When Sr₄MnO₅ in No. 2 is calculated with r2SCAN+U, the cell volume per atom is 16.0 Å^3/atom. We ran r2SCAN+U on MnCr₂O₈ in No. 2 and found that its computed minimum direct energy gap is 1.76 eV. We ran PBE on thallium bismuth sulfide in No. 166 and found that its E_f is -0.43 eV/atom. We ran r2SCAN on CrV2O7 in P-1 and found that its cell volume per atom is 15.9 Å^3/atom. When BaTaWO6 in P2/m (no spin) is calculated with r2SCAN, the computed energy band gap is 0.00 eV. When Hf₂GeN₂S₂ in No. 166 is calculated with PBE, the magnetic moment is 0.00 μ_B/atom. We ran r2SCAN on Zr6PbBi in F4132 and found that its cell volume per atom is 23.0 Å^3/atom. When FeMoO₃ in No. 2 is calculated with r2SCAN+U, the cell volume per atom is 11.3 Å^3/atom.